Sc3SiSe2 [C2/c, monoclinic], neutral Sc monovacancy (V_Sc) (site 1 of 2), 36-atom cell, from the pure elements by DFT-PBEsol (remark: doubtful) -> formation enthalpy 3.17 eV
InGaO2 [R-3m] by OFR2 (remark: doubtful: it includes the strain energy of another functional's geometry) -> ΔHf -1.55 eV/atom
Pt5B2 [C2/c, monoclinic], (001) surface plane, 11.4 Å film by DFT-PBEsol -> calculated Eg 0.00 eV
GaAl3La4 [C2/m, monoclinic] by PET-OMAD-S (machine-learned potential) -> ΔHf -0.46 eV/atom
CoPSe [P213], (001) surface, 8.3 Å film by DFT-PBEsol (remark: doubtful: the gap is so narrow that the bands may be crossed or inverted) -> calculated Eg^dir 0.199 eV
SmAg2Si2 [Fmmm], Sc substituting for Sm, 1 in 6 by DFT-PBEsol -> cell length a 5.887 Å, unit-cell parameter b 5.891 Å, unit cell dimension c 10.54 Å, average bond length at the dopant site (16 nearest neighbors) 3.237 Å, change in average atomic volume -1.426 %
Mo15Ta [Pm-3m, cubic], neutral interstitial H atom (H_i), 32-atom cell by vdW-DF2 -> mean density of states in a window of roughly ±0.4 eV centred on EF 0.641 states/eV per atom
V2FeAg2RbO8 [P-3, trigonal], neutral vanadium-on-Ag antisite defect, 42-atom cell by DFT-PBEsol (remark: not the ground state; doubtful: the moment doesn't fit the electron count, so bands are partly filled on this k-mesh) -> net spin magnetic moment per cell 14.37 μ_B, maximum local spin moment 3.471 μ_B
Co3Hf2Sc2 [R-3m, rhombohedral], (10-11) surface plane, 11.2 Å film by WC -> mean density of states in a window of roughly ±0.2 eV centred on EF 0.688 states/eV per atom
MnAl [Pm-3m], V substituting for Mn, 1 in 16 by DFT-PBEsol -> mean density of states in a window of roughly ±0.4 eV centred on EF 0.936 states/eV per atom, degree of spin polarisation around EF -62.83 %, net spin magnetic moment per cell 30.86 μ_B, maximum local spin moment 2.144 μ_B
Ba4PBiO [I4mm, tetragonal] by r2SCAN+D3(BJ)-ATM -> calculated largest Eg near the Fermi energy 0.876 eV, calculated gap between the highest occupied and lowest unoccupied levels 0.876 eV
Y6As5Bi [C2/m, monoclinic], neutral interstitial H atom (H_i), 36-atom cell, from the pure elements by MACE-MPA-0 (machine-learned potential) -> formation enthalpy 0.66 eV
VNbI6 [P-31m, trigonal], neutral interstitial Cu atom (Cu_i), 24-atom cell, from the pure elements by r2SCAN+D3(BJ)-ATM (remark: doubtful) -> formation enthalpy 0.89 eV
Zr3HfN4 [P4/mmm, tetragonal], (110) surface plane, 9.1 Å film by DFT-HSE06 -> electron work function 1.88 eV
W4Zn3MgO16 [P2, monoclinic], N at the O position (N_O) (site 8 of 8), 1 in 32 by DFT-HSE06 -> cell length a 6.764 Å, unit-cell parameter b 5.753 Å, unit cell dimension c 6.841 Å, average nearest-neighbor distance at the doped site 1.901 Å, change in average atomic volume 0.607 %
L12 Rh3Ta, Mn at the Rh position (Mn_Rh), 1 in 24 by r2SCAN+rVV10 -> mean density of states in a window of roughly ±0.4 eV centred on EF 0.542 states/eV per atom, degree of spin polarisation around EF 5.54 %, net spin magnetic moment per cell 3.117 μ_B, maximum local spin moment 3.637 μ_B
triclinic thallium antimony sulfide, (001) surface plane, 11.2 Å film by DFT-PBEsol -> ionization potential 4.96 eV
CdZn3S3Se [P3m1], Mg substituting for Cd (next to 4 S), 1 in 8 by DFT-PBEsol -> substitution energy E_sub -1.63 eV
NiNb [P4/mmm, tetragonal], (110) surface plane, 9.6 Å film by HISS+SOC (remark: doubtful: it includes the strain energy of another functional's geometry) -> γ_surf 2.43 J m⁻²
In4S3Se3 [C2, monoclinic], (100) surface plane, 9.8 Å film by HSEsol -> E_vac − E_CBM 4.87 eV
NaCl-type indium arsenide, Hg at the In position (Hg_In), 1 in 16 by HSE03 (remark: doubtful: this method may have relaxed the cell to another structure than the given one) -> mean density of states in a window of roughly ±0.4 eV centred on EF 0.436 states/eV per atom
Zn4Au3PdSr4 [Pm, monoclinic] by DFT-r2SCAN -> vt (polycrystal) 1.580 km/s, Debye temperature ΘD from the average sound velocity 185.0 K
ZnRh4Hf2Sc [R-3m, rhombohedral] by DFT-PBEsol -> mean density of states in a window of roughly ±0.4 eV centred on EF 0.555 states/eV per atom
PtNiPb2O6 [R3], Fe substituting for Pb (site 2 of 2), 1 in 6 by WC (remark: not the ground state) -> mean density of states in a window of roughly ±0.4 eV centred on EF 0.376 states/eV per atom, degree of spin polarisation around EF -25.26 %, net spin magnetic moment per cell 10.15 μ_B, maximum local spin moment 3.900 μ_B